monoclinic AsS2 (space group P21, No. 4), cobalt dopant on a sulfur site (site 3 of 8), 1-in-16 replacement / r2SCAN+rVV10 / mean dopant–nearest-neighbour distance: 2.140 Å / per-atom volume change ΔV/V0: 0.173 %
rhombohedral NaN3, oxygen dopant on a nitrogen site (4-fold site), 1-in-39 replacement / r²SCAN (remark: doubtful: the cell's symmetry or starting geometry may have kept it from a lower structure) / mean dopant–nearest-neighbour distance: 1.254 Å
monoclinic ordered KTe0.5Se1.5 (space group P21/c, No. 14), arsenic dopant on a selenium site (site 3 of 3), 1-in-12 replacement / r²SCAN / mean dopant–nearest-neighbour distance: 2.345 Å / per-atom volume change ΔV/V0: -1.259 %
cubic Ba4CaTa3O12 (space group Im-3m, No. 229), carbon dopant on an oxygen site (next to 1 Ta), C doping level: 8.33% / r²SCAN / mean dopant–nearest-neighbour distance: 1.908 Å / per-atom volume change ΔV/V0: 2.681 %
hexagonal perovskite Ba5Ta4O15, hydrogen dopant on an oxygen site (site 3 of 3), 1-in-15 replacement / r²SCAN (remark: doubtful) / mean dopant–nearest-neighbour distance: 2.030 Å
RbAgH2Br4 (space group I222), S substituting for Br, 1 in 16 / r²SCAN / mean dopant–nearest-neighbour distance: 1.356 Å / per-atom volume change ΔV/V0: -0.549 %
triclinic Ba2SnTe3 (space group P-1, No. 2), phosphorus dopant on a tellurium site (5-fold site), 1-in-18 replacement / r²SCAN / mean dopant–nearest-neighbour distance: 2.473 Å
rhombohedral SrCa2TeO6 (space group R-3, No. 148), fluorine dopant on an oxygen site, 1-in-18 replacement / HSE06 (remark: doubtful: a label or description may not fit the structure that was computed) / mean dopant–nearest-neighbour distance: 2.224 Å
cubic Cs2MgFeC6N6 (space group Fm-3m, No. 225), aluminum dopant on a carbon site, 1-in-12 replacement / HSE06 / mean dopant–nearest-neighbour distance: 1.726 Å / per-atom volume change ΔV/V0: 2.273 %
orthorhombic ZnSiO3 (space group Ibam, No. 72), sulfur dopant on an oxygen site (site 1 of 3), 1-in-24 replacement / r²SCAN / mean dopant–nearest-neighbour distance: 2.109 Å / per-atom volume change ΔV/V0: -5.794 %
Cs2NpBr6 (space group Fm-3m), Cl substituting for Br, 1 in 24 / GGA-PBEsol (remark: not the ground state) / mean dopant–nearest-neighbour distance: 2.571 Å
orthorhombic MgVO3 (space group Cmcm, No. 63), gold dopant on a vanadium site, Au doping level: 16.7% / HSE06 / mean dopant–nearest-neighbour distance: 1.971 Å / per-atom volume change ΔV/V0: -1.723 %
rhombohedral In4NP3 (space group R3m, No. 160), lead dopant on an indium site (site 6 of 8), Pb doping level: 12.5% / r²SCAN (remark: doubtful: the k-mesh, or the interpolation on it, may be too coarse) / mean dopant–nearest-neighbour distance: 2.251 Å
monoclinic ZrSe3 (space group P21/m, No. 11), zinc dopant on a selenium site (site 2 of 3), 1-in-24 replacement / r2SCAN+rVV10 (remark: doubtful: a label or description may not fit the structure that was computed) / mean dopant–nearest-neighbour distance: 2.397 Å
cubic Ba2LaRhO6 (space group Fm-3m, No. 225), sulfur dopant on an oxygen site, 1-in-18 replacement / r²SCAN / mean dopant–nearest-neighbour distance: 2.239 Å / per-atom volume change ΔV/V0: 4.353 %
trigonal Rb2NbF6 (space group P-3m1, No. 164), oxygen dopant on a fluorine site, 1-in-18 replacement / r²SCAN / mean dopant–nearest-neighbour distance: 1.752 Å
cubic CuBC4N4 (space group P-43m, No. 215), bismuth dopant on a carbon site, 1-in-16 replacement / GGA-PBEsol / mean dopant–nearest-neighbour distance: 1.916 Å / per-atom volume change ΔV/V0: 5.521 %
trigonal ordered Ga0.75Al0.25BN2 (space group P3m1, No. 156), silicon dopant on a boron site (site 2 of 4), Si doping level: 25% / r²SCAN (remark: doubtful: the run may have ended in a false, metastable or unconverged electronic or spin state) / mean dopant–nearest-neighbour distance: 1.720 Å
rhombohedral KIBr2 (space group R-3m, No. 166), tellurium dopant on a bromine site, 1-in-14 replacement / r²SCAN / mean dopant–nearest-neighbour distance: 2.672 Å / per-atom volume change ΔV/V0: -11.64 %
3R beta-CuCNS, gallium dopant on a carbon site, 1-in-8 replacement / r²SCAN / mean dopant–nearest-neighbour distance: 1.767 Å / per-atom volume change ΔV/V0: 3.279 %
triclinic La2ZnO4 (space group P-1, No. 2), sulfur dopant on an oxygen site (site 4 of 4), 1-in-16 replacement / HSE06 / mean dopant–nearest-neighbour distance: 2.163 Å / per-atom volume change ΔV/V0: 2.504 %
orthorhombic Ca5PdGa2 (space group Fmmm, No. 69), cadmium dopant on a gallium site, 1-in-8 replacement / GGA-PBEsol / mean dopant–nearest-neighbour distance: 2.649 Å / per-atom volume change ΔV/V0: 0.924 %
rhombohedral ScCuO2, germanium dopant on an oxygen site, 1-in-14 replacement / r²SCAN / mean dopant–nearest-neighbour distance: 2.195 Å / per-atom volume change ΔV/V0: 2.084 %
La3Al2 (space group P4/mbm), Ga substituting for Al, 12.5% Ga / r²SCAN (remark: doubtful: differences from other cells or methods may come from unequal k-meshes, smearings or other settings) / mean dopant–nearest-neighbour distance: 2.596 Å